DFT results

Compound & Symmetry & System & Functional & Remark & Result \\
\hline
ZnKAs & #187 & point defect $\mathrm{P_{As}}$, 1 of 12 replaced & AM05 & - & calculated widest gap near the Fermi level 0.387 eV; calculated gap between filled and empty levels 0.387 eV \\
TiZnBaSe$_{4}$ & #125 & (100) facet, 4.1 Å slab & DFT-HSE06 & - & mean distance to the nearest neighbour 2.542 Å; distance between the film's outermost nuclei 2.503 Å; shortest distance between two atoms 2.397 Å \\
Al$_{2}$In$_{4}$P$_{3}$Sb$_{3}$ & #146 & - & PET-OMAD-S (machine-learned potential) & - & energy of formation -0.1 eV per atom \\
RuPdO4 & Cmmm & (010) surface, 9.5 Å film & DFT-r2SCAN & - & surface energy 1.1 J/m² \\
InAgY$_{4}$ & #123 & (110) facet, 7.5 Å slab & HISS & - & calculated band gap 0.0 eV \\
AlNiP & #216 & - & MACE-MPA-0 (machine-learned potential) & without LO-TO splitting & top optical phonon 266 cm⁻¹ \\
TaVC$_{2}$ & #99 & neutral vanadium on the Ta site (site 2 of 3), 48 atoms/cell & DFT-HSE06 & - & density of states within about 0.4 eV of the Fermi level 0.323 states/eV per atom \\
NiAl2 & Immm & (100) surface, 7.8 Å film & MEAM (force field) & - & surface energy 1.6 J/m² \\
SnCu$_{4}$Ba$_{2}$Ge$_{3}$ & #115 & point defect $\mathrm{Va_{Ge}}^{×}$ (4-fold site), 30 atoms per supercell, pure elements as reference & PET-OMat-S (machine-learned potential) & - & defect formation energy 0.9 eV \\
Rb3CrH6 & Fm-3m & (110) surface, 6.2 Å film & HISS & - & calculated band gap 4.0 eV \\
VNbO$_{5}$ & #31 & point defect $\mathrm{Hf_{Nb}}$, 25% Hf doping & DFT-HSE06 & - & calculated widest gap near the Fermi level 2.765 eV; calculated gap between filled and empty levels 2.765 eV; net spin moment of the cell 1 μB; largest spin moment on one atom 0.853 μB \\
MnRbKF$_{5}$ & #47 & - & PBEsol+DMFT & - & largest lasting moment of a d shell in the paramagnet 3.913 μB; largest instantaneous moment of a d shell 3.965 μB \\
Fe$_{2}$Ba$_{3}$O$_{5}$Br$_{2}$ & #199 & point defect $\mathrm{F_{O}}$ (4-fold site), 1 of 10 replaced & DFT-r2SCAN & not the ground state & net spin moment of the cell 19 μB; largest spin moment on one atom 3.722 μB \\
NiAlMo$_{8}$W$_{2}$ & #2 & - & WC & - & density of states within about 0.4 eV of the Fermi level 0.860 states/eV per atom \\
Pd$_{3}$Eu & #221 & (111) facet, 9.5 Å slab & DFT-PBEsol & - & density of states within about 0.2 eV of the Fermi level 2.747 states/eV per atom; spin polarisation near the Fermi level 77.41 %; largest spin moment on one atom 6.633 μB \\
Zn$_{4}$Hg$_{3}$CdS$_{8}$ & #156 & point defect $\mathrm{Al_{Zn}}$ (site 2 of 4), 1 of 12 replaced & r²SCAN+SOC & doubtful: it includes the strain energy of another functional's geometry & substitution energy 0.5 eV \\